DFT results

Within r²SCAN-L, LaIrSbO₆ (P312) is found to have an electronic DOS in a window of about ±0.4 eV centered on the Fermi energy of 0.452 states/eV per atom, a spin polarization around the Fermi energy of -55.78 % and a maximum local spin moment of 0.595 μ_B.
Within GGA-PBEsol, RuIr₃Co₃ (P6₃/m) is found to have an electronic DOS in a window of about ±0.4 eV centered on the Fermi energy of 1.323 states/eV per atom, a spin polarization around the Fermi energy of 5.16 % and a maximum local spin moment of 1.125 μ_B.
Within r²SCAN, MgNi₅AsP (C2/c) is found to have an electronic DOS in a window of about ±0.4 eV centered on the Fermi energy of 0.575 states/eV per atom and a mixing energy relative to MgNi₅P₂ and MgNi₅As₂ in the Immm structure of 5.794 meV per atom.
Within HSE06, substitutional Cu on the Ru site (Cu_{Ru}) in V₅RuGe₂ (P4̄m2) (substitution level 1/4) is found to have an electronic DOS in a window of about ±0.4 eV centered on the Fermi energy of 0.447 states/eV per atom.
Within r²SCAN+D3(BJ)-ATM, Nb5MoSn2 (P-4m2) is found to have an electronic DOS in a window of about ±0.4 eV centered on the Fermi energy of 0.955 states/eV per atom.
Within HSE06, substitutional Zr on the Sc site (ZrSc) (12-fold site) in Sc₃Zn₉Al₂ (C2/m) (substitution level 1/6) is found to have an electronic DOS in a window of about ±0.4 eV centered on the Fermi energy of 0.363 states/eV per atom.
Neutral Pd on the Si site (PdSi) (site 1 of 3) in Sr₂Pt₃PdSi₄ (P4̄m2) (30-atom supercell) was studied in SOGGA, where its electronic DOS in a window of about ±0.4 eV centered on the Fermi energy equals 0.517 states/eV per atom.
Substitutional Hf on the Ni site (HfNi) in L12 Ni₃Fe (Pm3̄m) (substitution level 1/24) was studied in LDA, where its electronic DOS in a window of about ±0.4 eV centered on the Fermi energy equals 1.045 states/eV per atom, its spin polarization around the Fermi energy equals -54.05 % and its maximum local spin moment equals 2.732 μ_B.
Within r²SCAN, substitutional Ti on the Ta site (TiTa) in TaNbMnB₄ (Imm2) (substitution level 1/5) is found to have an electronic DOS in a window of about ±0.4 eV centered on the Fermi energy of 0.237 states/eV per atom, a spin polarization around the Fermi energy of -4.58 %, a total magnetization of the cell of 12.82 μ_B and a maximum local spin moment of 2.767 μ_B.
BaMgCu2Si2 (P-3m1) was studied in r²SCAN+SOC, where its electronic DOS in a window of about ±0.4 eV centered on the Fermi energy equals 0.432 states/eV per atom.
Within optPBE-vdW, a neutral vacancy on the Cu sublattice (VCu) (site 3 of 4) in AgCu₃In (P1̄) (30-atom supercell) is found to have an electronic DOS in a window of about ±0.4 eV centered on the Fermi energy of 0.301 states/eV per atom.
Substitutional As on the Si site (AsSi) (site 1 of 2) in Nb₂IrPdSi₂ (Pmc2₁) (substitution level 1/8) was studied in OFR2, where its electronic DOS in a window of about ±0.4 eV centered on the Fermi energy equals 0.530 states/eV per atom.
Within HSE06, a neutral vacancy on the Zr sublattice (VZr) in ZrAuZn₄ (P6/mmm) (36-atom supercell) is found to have an electronic DOS in a window of about ±0.4 eV centered on the Fermi energy of 0.320 states/eV per atom.
Within GGA-PBEsol, Nb9Pd25Ge2 (Cm) (close pair) is found to have an electronic DOS in a window of about ±0.4 eV centered on the Fermi energy of 0.582 states/eV per atom and a pair association energy (negative favors association) of 1.028 eV.
Within HSE12s, a neutral vacancy on the Al sublattice (VAl) in Ag₅Al (P4/mmm) (24-atom supercell) (remark: doubtful) is found to have an electronic DOS in a window of about ±0.4 eV centered on the Fermi energy of 0.269 states/eV per atom.
Within GGA-PBEsol, neutral Bi on the Ni site (BiNi) in AuNiBi₂ (P3̄m1) (36-atom supercell) is found to have an electronic DOS in a window of about ±0.4 eV centered on the Fermi energy of 0.455 states/eV per atom.